1. monoclinic Ca$_{5}$CdO$_{6}$ (calcium cadmium oxide) [C2/m, monoclinic], (131) face: G₀W₀@r2SCAN, with the vacuum from r2SCAN depth of the G0W0 conduction band minimum below the vacuum level at the most stable surface 0.46 eV, IP (G0W0, most stable surface) 5.79 eV
2. cubic Mg$_{3}$ZnTe$_{4}$ (magnesium zinc telluride) [P$\bar{4}$3m, cubic], (110) face: band alignment in G0W0 (on r2SCAN's bands) depth of the G0W0 conduction band minimum below the vacuum level at the most stable surface 3.50 eV
3. ferroelectric orthorhombic zirconium(IV) oxide, (210) face: G₀W₀@r2SCAN, with the vacuum from r2SCAN depth of the G0W0 conduction band minimum below the vacuum level at the most stable surface 1.99 eV, IP (G0W0, most stable surface) 7.80 eV; vs expt.: ZrO2 (phase not stated): electron affinity 2.4 eV